| Compound | System | Theory | Remark | Result |
|---|---|---|---|---|
| gas-phase reaction MoH2Cp2 + Si(OH)(OSiH3)3 → MoH(OSi(OSiH3)3)Cp2 + H2 | second reactant: a molecular model of a lone silanol; surface modeled: silica | ωB97M-V//ωB97X-D3(BJ) | not checked against measurements | reaction enthalpy at 298 K -17.4 kJ/mol; Gibbs energy of reaction at 100 °C and 1 bar 20.0 kJ/mol; Gibbs energy of reaction at 200 °C and 1 bar 29.8 kJ/mol; Gibbs energy of reaction at 300 °C and 1 bar 39.2 kJ/mol; Gibbs energy of reaction at 400 °C and 1 bar 48.5 kJ/mol |
| Hf0.5Zr0.5O2 in the tetragonal P42/nmc structure with Y replacing 6.25% of the cations, charge-balanced by vacancies on 1.56% of the O sites | clamped to the polar phase's (111) plane at +1% biaxial strain, in its own lowest orientation, one quasi-random Hf15Zr15Y2O63 cell | r2SCAN+rVV10 | not checked against measurements; the tetragonal cell is distorted, and is tetragonal only on average | mean optical permittivity 4.83 |
| SiHSiH_ad → 2 SiH_ad on Ru(10-15) | - | RPBE//rev-vdW-DF2 | an adsorbate has partly split | activation barrier from the adsorbed reactant 0.90 eV |
| amorphous Ga-Zn oxide (Ga:Zn = 1:2) | O atom (bonded to 4 Zn; 3.56 Å from the defect) at an O vacancy holding one H (charge -1; as H on metal; the missing O was bonded to 2 Ga and 1 Zn; nearest metals Zn at 1.6 Å, Ga at 1.8 Å, Zn at 3.0 Å, Ga at 3.2 Å and Zn at 3.3 Å) | r²SCAN | such values missed their lab check; a learned potential made the glass; metals trap two of the electrons, and in HSE06 such forms are almost never as stable as charge +1 | quadrupole coupling C_Q of ¹⁷O 4.56 MHz; field-gradient asymmetry η 0.09 |
| InGaZnO4 in the amorphous state | O atom (neighbours Ga at 1.97 Å (which has 5 O), Zn at 2.11 Å (5 O), In at 2.16 Å (5 O), In at 2.33 Å (4 O); 3.54 Å from the defect) at an O vacancy (charge 0; the missing O was bonded to 2 In, 1 Ga and 1 Zn; nearest metals In at 1.9 Å, Zn at 2.0 Å, Ga at 2.0 Å, In at 2.1 Å and Zn at 3.3 Å), 1 eV broadening, energy scale calibrated to ZnO's measured peak | r2SCAN with a full core hole | not checked against measurements; a learned potential made the glass | peak cross-section of the O K-edge absorption (1st of 3 peaks) 1.29 Mb; peak cross-section of the O K-edge absorption (2nd of 3 peaks) 0.49 Mb; peak cross-section of the O K-edge absorption (3rd of 3 peaks) 0.44 Mb |
| lone W ad-atom on Re(0001) | - | r2SCAN+rVV10 | this method missed its lab check on barriers | hopping diffusion barrier in the easiest direction 0.355 eV |
| otherwise clean Si(001)-2×1, with one Sn atom in the nearest like top site that isn't bonded to the site | reaction Cl* + H* → HCl(g) (recombinative desorption) at neighbouring atoms of two dimers in one row (Si-Cl and Si-H), 2.36 nm² cell | rev-vdW-DF2//r2SCAN+rVV10 | r2SCAN+rVV10 missed its lab check on barriers; a state with two lone dangling bonds may have a lower, spin-polarized form; the saddle may be that of another motion | activation barrier 2.04 eV; reverse barrier (from the adsorbed products) 0.10 eV; overall barrier (largest rise from any state to a later one, desorption included) 2.32 eV |
| one fluorine atom introduced into the amorphous TaN structure | mean over cells | r²SCAN | not checked against measurements; an unconverged hop may be higher; leaves out a cell with no converged saddle; a learned potential made the glass | zero-point correction to the activation energy of permeation (from F2 gas) 0.03 eV; zero-point correction to the activation energy of diffusion 0.00 eV |